When the (110) surface of GaSb (F-43m) is measured, the electron affinity is 4.06 eV (single crystal, (110) face, photoelectric threshold minus gap).
Task: estimate the HSE06@PBE result for GaSb(110) (slab thickness = 4.3 Å).
Answer: electron affinity 3.6 eV

Task: estimate the r²SCAN result for ScAlN2(010) (Cm, no. 8) (slab thickness = 5.1 Å).
Answer: electron affinity 2.1 eV

Experimentally, the (10-10) surface of ZnO (P63mc) has an electron affinity of 4.6 eV (single crystal, (10-10) face, sputtered and annealed, extrapolated to time zero after annealing, ARUPS).
Q: What does PBEsol give for ZnO(10-10) (slab thickness = 11.2 Å)?
A: The electron affinity is 5.0 eV.

Task: estimate the PBE result for HfSiO4(010) (Cmmm, no. 65) (slab thickness = 9.8 Å).
Answer: electron affinity 5.7 eV

Task: estimate the r2SCAN+D3(BJ) result for a 2D sheet of GaS (P-6m2, no. 187) (4L).
Answer: electron affinity 3.8 eV

Task: estimate the r²SCAN result for Sc2S2Se(100) (I-4m2, no. 119) (slab thickness = 11.3 Å).
Answer: electron affinity 5.6 eV

Task: estimate the PBEsol result for a (11-20)-oriented slab of Ga2AlAs3 (≈8-Å-thick layer, film plane {110} in the underlying cubic frame).
Answer: electron affinity 4.2 eV

Q: What does PBEsol give for substitutional Se on the S site (next to 1 Pt and 2 Sn) in a sheet of SnPt2S6 (sublattice concentration 1/18) (remark: doubtful)?
A: The electron affinity is 4.6 eV.

In the lab, BN (cubic, F-43m) shows an electron affinity of -0.3 eV.
Q: What does HSE06@PBE give for a 2D sheet of rhombohedral BN (4L) (remark: doubtful)?
A: The electron affinity is 0.9 eV.

Q: What does HSE03 give for ZrTiO4(100) (I-4m2, no. 119) (slab thickness = 7.8 Å)?
A: The electron affinity is 3.3 eV.

Task: estimate the r2SCAN+rVV10 result for a sheet of PtS2 (P-3m1) (3 layers).
Answer: electron affinity 4.9 eV

Q: What does rev-vdW-DF2 give for a 2D sheet of 2H-WTe2 (3L)?
A: The electron affinity is 3.9 eV.

Measurements on InP (F-43m) find an electron affinity of 4.37 eV (approximate value).
Q: What does revPBE+D3(BJ) give for WZ InP(10-10) (slab thickness = 14.6 Å)?
A: The electron affinity is 4.0 eV.

Q: What does HSE06@PBE give for a 2D sheet of BiSbTe3?
A: The electron affinity is 4.1 eV.

Experiment gives TiO2 (phase not stated) an electron affinity of 4.8 eV (single crystal, (110) face, derived from measured work function minus bulk Fermi level depth, UPS and conductivity).
Task: estimate the PBE result for a (110)-oriented surface of TiO2(B) (slab thickness = 7.1 Å).
Answer: electron affinity 4.4 eV

Q: What does HSE06@PBE give for Ga3PAs2(010) (Imm2, no. 44) (slab thickness = 17.8 Å)?
A: The electron affinity is 3.8 eV.

Q: What does PBE+D3(BJ) give for the (001) surface of rock-salt RbF (Fm-3m) (23.0 Å film)?
A: The electron affinity is 0.8 eV.

Task: estimate the r²SCAN result for Na6SbBi(11-20) (P-6m2, no. 187) (slab thickness = 13.6 Å).
Answer: electron affinity 3.2 eV

Q: What does PBEsol+U give for the (010) surface of SrCuFeO3 (Amm2) (7.9 Å film)?
A: The electron affinity is 3.5 eV.

Experiment gives Ta2O5 (phase not stated) an electron affinity of 3.3 eV.
Task: estimate the PBEsol result for Ta2O5(010) (Pmmn, no. 59) (slab thickness = 6.5 Å).
Answer: electron affinity 3.8 eV

Task: estimate the r²SCAN result for SnPb2Se2Te(100) (Immm, no. 71) (slab thickness = 8.7 Å).
Answer: electron affinity 3.7 eV

Q: What does PBEsol give for GaAl2AsSb2(100) (Imm2, no. 44) (slab thickness = 6.4 Å)?
A: The electron affinity is 4.9 eV.

Q: What does rVV10 give for a 2D sheet of GeTiO3 (R-3, no. 148) (1L nanosheet)?
A: The electron affinity is 3.8 eV.

Q: What does rVV10 give for a 2D sheet of Cu2SO4 (Fddd, no. 70) (3L)?
A: The electron affinity is 4.0 eV.